{"formula": "amorphous In-Ga-Zn oxide (In:Ga:Zn = 1:3:6)", "case": "Zn atom (bonded to 3 O; to 5 O without the defect; 2.56 Å from the defect) at an O vacancy (charge +2; the missing O was bonded to 1 Ga and 3 Zn; nearest metals Zn at 2.2 Å, Ga at 2.3 Å, Zn at 2.5 Å, Zn at 2.6 Å and Ga at 3.1 Å)", "xc": "LAK on r2SCAN geometries", "remark": "such values missed their lab check; a learned potential made the glass; includes a lasting rearrangement of the glass", "⁶⁷Zn quadrupolar coupling constant C_Q [MHz]": 40.3}
{"formula": "gas-phase dissociative ionization e⁻ + CrO2(OH)(OiPr) → CrO2(OiPr)⁺ (rearranged) + OH + 2 e⁻", "xc": "B2GP-PLYP-D3(BJ)//ωB97X-D3(BJ)", "remark": "not checked against measurements", "thermochemical threshold Eth(0 K) [eV]": 11.77}
{"formula": "Nb adatom on a freestanding 2H-WS2 monolayer", "xc": "rev-vdW-DF2", "remark": "the same atoms are lower as another defect; not checked against measurements", "defect formation energy in the neutral charge state, with the Nb chemical potential set by bcc Nb [eV]": 4.90}
{"formula": "hexagonal Mg", "sg": "P63/mmc, hexagonal", "case": "mode I cleavage on (11-20), for a stepped cleave in a cell measuring 5.14 by 10.99 Å", "xc": "RPBE on rescaled r2SCAN geometries", "remark": "not checked against measurements", "ideal work of separation to form two relaxed surfaces in the most favorable configuration found with r2SCAN [J/m^2]": 1.333}
{"formula": "amorphous In-Ga oxide (In:Ga = 1:5)", "case": "Ga atom (bonded to 6 O; 3.95 Å from the defect) at interstitial H (charge -1; as H on metal; nearest metals Ga at 1.5 Å, In at 2.3 Å, Ga at 2.3 Å, Ga at 3.5 Å and Ga at 3.5 Å)", "xc": "r2SCAN", "remark": "not checked against measurements; a learned potential made the glass; usually not the lowest form at this charge; includes a lasting rearrangement of the glass; without the cell's charged background, about 0.2 eV higher per unit of positive charge; with the core hole its sign may differ", "initial-state chemical shift of the Ga 1s binding energy from its mean in the defect-free film [eV]": 0.06, "defect-induced initial-state shift in the Ga 1s binding energy of the same atom [eV]": 0.09}
{"formula": "monoclinic ZrO2", "case": "defect pair of Ta on the Zr site and La on the Zr site, charge -1, spin 1/2, about C1 symmetry, nucleus: O with 1 Zr at 2.02 Å, 1 Ta at 2.03 Å and 1 La at 2.41 Å, 2.03 Å from the atom with the most spin", "xc": "DD-PBE0 on HSE06 geometries", "¹⁷O hyperfine coupling (Axx + Ayy + Azz)/3 [MHz]": 5.04, "electron–nuclear dipolar coupling constant T for ¹⁷O (A∥ = A_iso + 2T) [MHz]": -2.50, "CQ(¹⁷O) [MHz]": -1.95, "Voronoi spin population of the atom [electrons]": 0.033}
{"formula": "a parallel bilayer of CdI2-type ZnBr2 on SnS2 in AbC AbC stacking", "case": "sites lettered from the bottom, anions in capitals, strained to a common lattice", "xc": "LDA", "remark": "not checked against measurements", "VBM relative to the vacuum level above [eV]": -6.746, "CBM energy referenced to the top-surface vacuum level [eV]": -5.242}
{"formula": "amorphous oxide with a metal composition of In:Ga:Zn = 5:1:3", "case": "O atom (bonded to 2 In and 2 Zn; 3.92 Å from the defect) at interstitial H (charge -1; as H on metal; nearest metals Zn at 1.7 Å, In at 1.9 Å, Zn at 2.6 Å, In at 3.2 Å and In at 3.3 Å)", "xc": "HSE06 on r2SCAN geometries", "remark": "such values missed their lab check; a learned potential made the glass; usually not the lowest form at this charge; includes a lasting rearrangement of the glass", "C_Q(¹⁷O) [MHz]": -2.20}
{"formula": "the reaction BHCl* → BCl* + H* on Rh(100)", "xc": "optB88-vdW//rev-vdW-DF2", "remark": "the same calculation in rev-vdW-DF2 missed its lab check; the saddle is mainly another motion than the bond's breaking", "activation energy from the adsorbed reactant [eV]": 0.19}
{"formula": "aqueous Si–Si hydrolysis of the silicon model cluster SiF3–SiH(SiH3)2", "case": "associative reaction in pure water with 3 more waters included explicitly", "xc": "ωB97M-V/SMD//B3LYP-D4", "remark": "this method missed its lab check; the change with temperature is unreliable", "activation free energy at 80 °C (largest rise from the reactants or any earlier minimum) [kJ mol⁻¹]": 84.7, "common logarithm of the transition-state theory (TST) rate per bond per second in pure water at 80 °C": 0.3, "activation free energy at 160 °C (largest rise from the reactants or any earlier minimum) [kJ mol⁻¹]": 98.0, "common logarithm of the transition-state theory (TST) rate per bond per second in pure water at 160 °C": 1.1}
{"formula": "zircon-type HfSiO4", "case": "defect pair of a Si antisite on the Hf site and F on the O site, charge +2, spin 1/2, about C1 symmetry, nucleus: Hf with 8 O at 2.05 to 2.56 Å, 2.15 Å from the atom with the most spin", "xc": "PBEsol on HSE06 geometries", "Voronoi spin population of the atom [electrons]": -0.008}
{"formula": "α-cristobalite SiO2(101) with 4.9 single silanols per nm²", "case": "band of the Si-O stretch of OH bonded to Si (mixed with the bend of OH bonded to Si; motion of the slab's own bonds; 5 modes per cell) at the reacting site before the step O-H* + GaMe3 → O-GaMe2* + CH4, 1.6 nm² cell", "xc": "PBEsol", "remark": "such values missed their lab check in r2SCAN+rVV10", "intensity-weighted centroid of the harmonic frequencies [cm⁻¹]": 905}
{"formula": "(2×1)-reconstructed Si(100) surface with each dimer atom capped by a single H", "case": "band of the bend of CH bonded to two C (mixed with the C-C stretch of CH bonded to two C; the 4th highest in wavenumber of 9 such; one mode per cell) at the reacting site after the step Si-H* + SiPh(OMe)3 → Si-SiPh(OMe)2* + MeOH, cell area 1.2 nm²", "xc": "rev-vdW-DF2", "remark": "the product may have lower forms", "harmonic vibrational frequency [cm⁻¹]": 1066}
{"formula": "rutile (TiO2)", "case": "Rh on the Ti site, charge +1, spin 1, about Cs symmetry, nucleus: O with 3 Ti at 1.93 to 1.98 Å, 3.53 Å from the atom with the most spin, mean of 2 alike", "xc": "PBEsol on HSE06 geometries", "¹⁷O hyperfine coupling (Axx + Ayy + Azz)/3 [MHz]": -1.49, "electron–nuclear dipolar coupling constant T for ¹⁷O (A∥ = A_iso + 2T) [MHz]": -0.81, "CQ(¹⁷O) [MHz]": 1.21, "Voronoi spin population of the atom [electrons]": 0.018}
{"formula": "OH-terminated bixbyite In2O3(111) with a bridging OH density of 3.4 nm⁻²", "case": "surface In atom (bonded to 5 O, and to N of the adsorbate; 1.7 Å below the adsorbate-free surface's top heavy atom; one of 3 alike) beside the adsorbed product of the step OH* + N2H4 → NHNH2* + H2O, surface concentration Γ = 0.56 nm⁻²", "xc": "r2SCAN on r2SCAN+rVV10 geometries", "remark": "the product may have lower forms", "ground-state q_Bader(In) [e]": 1.90, "q_Bader(In) with the core hole (hole charge included) [e]": 2.32, "range of initial-state In 3d5/2 core-level shifts among like atoms (max − min) [eV]": 0.13}
{"formula": "H-saturated 3C-SiC(001) (2×1) surface", "case": "reaction SiH2(g) + H* → SiH3* (insertion in a surface bond) at a surface Si atom, 1.52 nm² surface cell", "xc": "rev-vdW-DF2//r2SCAN+rVV10", "remark": "not checked against measurements; a structure isn't fully relaxed", "energy of adsorption before reaction, with negative values for bound states [eV]": -1.00, "energy of the product relative to the separated reactants [eV]": -2.48}
{"formula": "amorphous Ta2O5 with 4.7 OH per nm²", "case": "O atom (in C3H8AlO2; bonded to H and Al) of the adsorbed product of the step O-AlMe(OiPr)* + H2O → O-Al(OH)(OiPr)* + CH4 (earlier: AlMe2(OiPr) monomer binds at O-H and loses Me as CH4), coverage 0.79 per nm²", "xc": "PBEsol ΔSCF on r2SCAN+rVV10 geometries", "remark": "not checked against measurements; one small patch, and a learned potential made the glass; the surface is metastable, as it has a lower form; the product may have lower forms", "O 1s chemical shift referenced to the oxygen atom bonded to 2 H in the free H2O molecule [eV]": -4.05}
{"formula": "sapphire (Al2O3)", "case": "defect pair of Y on the Al site and C on the O site, charge +3, spin 1/2, about C1 symmetry, nucleus: O with 3 Al at 1.81 to 1.92 Å and 1 Y at 2.48 Å, 2.6 Å from the atom with the most spin", "xc": "HSE06", "p-projected spin magnetization within the atom's PAW sphere [electrons]": 0.016}
{"formula": "rutile GeO2", "case": "vanadium on the Ge site, N↑ − N↓ equivalent to 1 μB at q = 0 and 2 μB at q = -1", "xc": "DD-r2SCAN + one-dimensional multiphonon theory with HSE06 coupling", "remark": "other routes probably dominate; such values missed their lab check badly, and real capture can be far faster", "σn(T = 300 K) for direct multiphonon capture of an electron at a defect of charge 0 [cm²]": 9.9e-23}
{"formula": "interstitial H near the interface of ZrO2/SiO2 on Si(001)", "case": "0.7 Å into the amorphous SiO2 from interface 2, the first interface of SiO2 with ZrO2, bonded to 1 O at charge +1, bonded to 1 Zr at charge -1", "xc": "HSE06", "remark": "one site in one model; shallow levels aren't counted; its depth differs with its charge", "stable charge state at the Si VBM [e]": 1, "stable charge state at the Si CBM [e]": -1}
{"formula": "amorphous In-Ga-Zn oxide (In:Ga:Zn = 2:1:3)", "case": "O atom (bonded to 1 In, 1 Ga and 2 Zn; 3.19 Å from the defect) at an O vacancy holding one H (charge -1; as H on metal; the missing O was bonded to 1 In and 3 Zn; nearest metals Zn at 2.0 Å, Zn at 2.2 Å, In at 2.2 Å, Zn at 2.4 Å and Zn at 3.2 Å)", "xc": "HSE06 on r2SCAN geometries", "remark": "such values missed their lab check; a learned potential made the glass; it may ionize in a larger cell; metals trap two of the electrons, and in HSE06 such forms are almost never as stable as charge +1", "C_Q(¹⁷O) [MHz]": 4.64}
{"formula": "amorphous oxide with a metal composition of In:Ga:Zn = 5:1:6", "case": "O atom (bonded to 3 In; 3.35 Å from the defect) at interstitial H (charge -1; as a hydroxyl; nearest metals Zn at 2.5 Å, Zn at 2.6 Å, Ga at 2.6 Å, Zn at 2.7 Å and Zn at 3.0 Å)", "xc": "r2SCAN", "remark": "such values missed their lab check; a learned potential made the glass; it may ionize in a larger cell; metals trap two of the electrons, and in HSE06 such forms are almost never as stable as charge +1; includes a lasting rearrangement of the glass", "C_Q(¹⁷O) [MHz]": 5.67, "EFG tensor asymmetry": 0.34}
{"formula": "HfZrO4", "sg": "Pc, monoclinic", "case": "Fe on the Hf site, N↑ − N↓ equivalent to 6 μB at q = 0 and 5 μB at q = -1", "xc": "r2SCAN", "remark": "the same atoms are lower as another defect; the spin is unsure; the host also self-traps holes; from an extrapolated curve; such barriers missed their lab check, and real ones can be far lower", "classical hole trapping barrier from configuration-coordinate potential energy curves, defect charge -1 before capture [eV]": 0.10, "Marcus-theory energy barrier to hole capture, initial charge -1 [eV]": 0.12}
{"formula": "β-Si3N4", "sg": "P63/m", "case": "Hg on Si's site, charge -3, spin 1/2, about Cs symmetry, nucleus: N with 3 Si at 1.74 to 1.75 Å, 3.33 Å from the atom with the most spin, mean of 2 alike", "xc": "r2SCAN on HSE06 geometries", "remark": "this charge is never the stable one", "CQ(¹⁴N) [MHz]": -2.40, "Voronoi spin population of the atom [electrons]": 0.028}
{"formula": "one B atom on a free-standing h-BN sheet one atomic layer thick with a hole made by removing one six-membered ring, its 6 edge atoms each bearing a single H", "xc": "rev-vdW-DF2 on r2SCAN+rVV10 geometries", "remark": "r2SCAN+rVV10 missed the one such barrier measured; bonds of the sheet break open; changing places with one of the sheet's atoms may be far easier; partly strain, at r2SCAN+rVV10's lattice constant", "transition-state energy ETS for penetration (isolated-atom reference) [eV]": -0.21, "ETS for crossing the sheet vs an adatom on the pristine sheet [eV]": 0.45}
{"formula": "amorphous oxide with a metal composition of In:Ga:Zn = 3:2:1", "case": "In atom (with a share of the trapped electrons; neighbours O at 2.10, 2.28 and 2.33 Å; H at 1.86 Å; nearest metal Ga at 2.60 Å; 1.84 Å from the defect) at an O vacancy with one H 2.3 Å away (charge -1; as H on metal; the missing O was bonded to 2 In and 2 Ga; the metals nearest to the vacant site are In at 1.8 Å, Ga at 2.2 Å, In at 2.4 Å, Ga at 2.4 Å and In at 2.8 Å)", "xc": "HSE06 ΔSCF on r2SCAN geometries", "remark": "not checked against measurements; a learned potential made the glass; metals trap two of the electrons, and in HSE06 such forms are almost never as stable as charge +1; without the cell's charged background, about 0.2 eV higher per unit of positive charge", "In 3d chemical shift in binding energy, referenced to the average of all In sites in the defect-free film [eV]": -0.38}
{"formula": "(001)-oriented polar orthorhombic HfO2 (space group Pca2_1) between short-circuited titanium-terminated TiN(111) electrodes", "case": "8 cation planes thick, rock-salt TiN strained to fit the film, abrupt single-domain model, polarization counted from cubic fluorite, with 1/2 O removed for each outermost cation at its top interface, at the top electrode", "xc": "LDA on r2SCAN+rVV10 geometries", "remark": "the same calculation in r2SCAN+rVV10 missed its lab check; electrons in the film probably pin an interface's barrier; includes any change in the interface's bonding", "change in electron Schottky barrier height on polarization reversal (P away from minus toward the electrode) [eV]": 0.62}
{"formula": "diamond (C)", "case": "Al–vacancy pair, N↑ − N↓ equivalent to 1 μB at q = 0 and 2 μB at q = -1", "xc": "DD-r2SCAN", "transition level ε(0/-) measured from the VBM [eV]": 1.47, "transition level ε(0/-) measured down from the CBM [eV]": 4.11}
{"formula": "the first transition state in the aqueous cleavage of the Ge-Si bond of GeH2(OH)-SiH3 (a cluster model of SiGe) by OH⁻ with N(CH3)4⁺", "case": "3 further explicit waters, etchant at 1 mol/L, its parts already together, associative path; at this point: Ge-O forms and H transfer", "xc": "B3LYP-D4/C-PCM", "length of the Ge–Si bond to the leaving group [Å]": 2.384, "imaginary frequency (absolute value) [cm⁻¹]": 817, "d(Ge–O) of the forming bond [Å]": 2.646, "angle of the bond being formed to the leaving-group bond [deg]": 76}
{"formula": "Zn in place of one Si atom 0.4 Å below the Si-terminated ZrSi2(021) surface", "case": "axes c < a < b", "xc": "RPBE on rescaled rev-vdW-DF2 geometries", "remark": "the same calculation in rev-vdW-DF2 missed its lab check on pure metals", "substitution energy of Zn for Si relative to bulk Zn and bulk Si [eV]": 0.36, "energy of segregation from the corresponding site 5.3 Å deep to this site (negative if favorable) [eV]": -0.37}
{"formula": "amorphous oxide with a metal composition of In:Ga:Zn = 2:1:1", "case": "O atom (of a hydroxyl; neighbours Zn at 2.07 Å (which has 4 O), Zn at 2.07 Å (4 O), In at 2.45 Å (4 O); H at 0.971 Å; 0.97 Å from the defect) at interstitial H (charge -1; as a hydroxyl; nearest metals Zn at 2.4 Å, Zn at 2.4 Å, Ga at 2.8 Å, In at 2.9 Å and Ga at 3.0 Å)", "xc": "r2SCAN", "remark": "such values missed their lab check; a learned potential made the glass; it may ionize in a larger cell; metals trap two of the electrons, and in HSE06 such forms are almost never as stable as charge +1", "C_Q(¹⁷O) [MHz]": -5.97, "EFG tensor asymmetry": 0.85}
{"formula": "Hf(NMe2)4 adsorbed on a free monolayer of MoSe2", "case": "0.66 intact molecules per nm²", "xc": "r2SCAN+rVV10", "min. nonbonded d(H···Se), H in adsorbate, Se in surface [Å]": 2.83}